First-principles data

[r²SCAN ΔSCF on HSE06 geometries] o-Hf0.5Zr0.5O2(100) on a-SiO2, Si atom (bonded to 4 O at 1.58 to 1.70 Å; 4.7 Å from the defect's centre; 1.0 Å into the amorphous SiO2 from the interface) at an O vacancy with added 2 H (charge +4; 0.4 Å into the amorphous SiO2 from the interface) in a stack (remark: atoms' shifts narrowly missed their lab check; one small model of the interface; the alloy is an ordered stand-in; the passivant doesn't stay bonded at the defect; the frozen core made Si's shifts 12% too large in test molecules): defect-induced shift in the Si 2p binding energy of the same atom = 1.10 eV
[PBEsol ΔSCF on HSE06 geometries] Si(001) with an overlayer of SiO2, Si atom (bonded to 3 Si at 2.31 to 2.34 Å and 1 In at 2.52 Å; bonded to the added In; 5.2 Å into the Si from the interface) at In on Si's site with added H (charge 0; 3.2 Å into the Si from the interface) in a stack (remark: atoms' shifts narrowly missed their lab check; one small model of the interface; the frozen core made Si's shifts 12% too large in test molecules): Si 2p XPS chemical shift from the mean binding energy inside the defect-free silicon = -0.36 eV, Si 2p binding energy shift due to initial-state effects, relative to the line averaged over the silicon interior before the defect is introduced = -0.32 eV, final-state component of the Si 2p CLS (vs. defect-free Si interior average) = -0.04 eV
[PBEsol ΔSCF on r²SCAN geometries] 4H-SiC (P63mc), S on C's site next to interstitial F, 4H polytype, charge -1, on the C site with 4 Si at 1.88 to 1.90 Å, atom: Si with 3 C at 1.85 to 1.86 Å, 1 S at 2.30 Å and 3 Si at 2.53 to 2.55 Å, 2.3 Å from the defect (remark: such values missed their lab check; the frozen core may make Si's shifts 10 to 20% too large): silicon 2p core-electron binding energy minus its value at the same site in the defect-free lattice = -1.04 eV, Si 2p BE shift referenced to the mean over Si sites in the pristine host = -1.06 eV
[r²SCAN ΔSCF on HSE06 geometries] SiO2 on the polar faces of 4H-SiC, Si atom (bonded to 3 O at 1.64 Å and 1 Si at 2.41 Å; 1.4 Å from the defect's centre; 2.6 Å into the amorphous SiO2 from the interface at the Si face (0001) of 4H-SiC) at an O vacancy (charge +2; 2.7 Å into the amorphous SiO2 from the interface at the Si face (0001) of 4H-SiC) in a stack (remark: atoms' shifts narrowly missed their lab check; one small model of the interface; the frozen core made Si's shifts 12% too large in test molecules; includes this model's interface dipole; not converged with the cell's size): Si 2p CLS vs. the mean BE inside defect-free 4H-SiC = 2.13 eV
[HSE06 ΔSCF] SiO2 on GaN(1-100), Si atom (bonded to 4 O at 1.57 to 1.82 Å; 2.7 Å from the defect's centre; 5.3 Å into the amorphous SiO2 from the interface) at an O vacancy (charge +2; 4.3 Å into the amorphous SiO2 from the interface) in a stack (remark: atoms' shifts narrowly missed their lab check; one small model of the interface; the frozen core made Si's shifts 12% too large in test molecules; not converged with the cell's size): Si 2p binding energy shift relative to the average inside the defect-free amorphous SiO2 = 2.19 eV
[PBEsol ΔSCF on HSE06 geometries] Hf0.5Zr0.5O2/SiO2/Si(001), Si atom (bonded to 1 O at 1.70 Å and 2 Si at 2.42 to 2.43 Å; 0.0 Å from the defect's centre; 0.1 Å into the Si from the Si/SiO2 interface at the channel's lower face) at a Si dangling bond (backed by two Si and one O) (charge -1; 0.1 Å into the Si from the Si/SiO2 interface at the channel's lower face) in a stack (remark: atoms' shifts narrowly missed their lab check; one small model of the interface; the frozen core made Si's shifts 12% too large in test molecules): Si 2p XPS chemical shift from the mean binding energy inside the defect-free silicon = -0.42 eV, Si 2p binding energy shift due to initial-state effects, relative to the line averaged over the silicon interior before the defect is introduced = -0.71 eV, final-state component of the Si 2p CLS (vs. defect-free Si interior average) = 0.29 eV
[PBEsol ΔSCF on r²SCAN geometries] HfZrO4 (Pc), C on O's site next to Si on Hf's site, polar orthorhombic phase, Hf and Zr in alternate (001) planes, charge +2, on the O site with 2 Hf at 2.12 to 2.24 Å and 2 Zr at 2.15 to 2.26 Å, atom: Si with 4 O at 1.69 to 1.90 Å and 1 C at 1.87 Å, part of the defect (remark: such values missed their lab check; the frozen core may make Si's shifts 10 to 20% too large): Si 2p core-level binding energy shift relative to substitutional Si on the Hf site in charge state 0 = -0.46 eV
[HSE06 ΔSCF] Si3N4 on the polar planes of GaN, Si atom (bonded to 4 N at 1.69 to 1.81 Å; 1.7 Å from the defect's centre; 3.0 Å into the amorphous Si3N4 from the interface at the N face (000-1) of GaN) at an N vacancy (charge +3; 4.0 Å into the amorphous Si3N4 from the interface at the N face (000-1) of GaN) in a stack (remark: atoms' shifts narrowly missed their lab check; one small model of the interface; the frozen core made Si's shifts 12% too large in test molecules): Si 2p binding energy shift relative to the average inside the defect-free amorphous Si3N4 = 1.12 eV